1. ordered AlP0.25As0.75 in Amm2, no. 38: GW (G0W0 from PBEsol) calculated direct gap E_g,dir 1.990 eV
2. ordered Ta0.5Nb0.5C in Ama2, no. 40: PET-OMAD-S (machine-learned potential) VRH shear modulus G 119.0 GPa, E_VRH 310.5 GPa, highest Γ-point phonon frequency of the simulation cell 655.8 cm^-1, relative energy vs. the P-6m2 ordering with 25% heteroatomic pairs 0.318 meV per atom
3. defect chalcopyrite CdAl2S4 in I-4, at 6 GPa: GGA-PBE (remark: doubtful) orientationally averaged effective hole mass (harmonic average) 0.557 mₑ
4. Y2ScAlO6 in P-6m2: AM05 volume 12.6 A^3/atom
5. AlIn5N3As3 in Cm, no. 8, +2.25% uniaxial strain along [010]: GGA-PBE a-axis length 14.68 angstrom, lattice constant b 4.002 angstrom, c-axis length 8.823 angstrom, density 5.753 g/cc, mean nearest-neighbour (NN) spacing 2.234 angstrom, minimum distance from Al to its nearest neighbors 1.898 angstrom
6. NbTaAg2O6 in R3, no. 146, +2% biaxial strain in the (0001) plane: GGA-PBE calculated direct gap E_g,dir 1.933 eV
7. Ba2Sn2Se3S in I4/mmm, at 1 GPa: r²SCAN calculated band-gap energy 0.47 eV
8. OsBe2 in P63/mmc, no. 194: SCAN near-Fermi-level density of states (DOS, window half-width ≈ 0.4 eV) 0.485 states/eV per atom
9. ZnSc2Se4, sheet: GGA-PBE calculated band-gap energy 1.15 eV
10. Cd6S5Se in P3m1, no. 156: GGA-PBEsol orientationally averaged effective hole mass (harmonic average) 0.344 mₑ
11. MnCl3 in R3, no. 146: rVV10 (remark: doubtful: the gap is so narrow that the bands may be inverted) m_e* 1.88 mₑ
12. GeSi9 in Cm: GFN1-xTB (tight binding) calculated direct gap E_g,dir 0.774 eV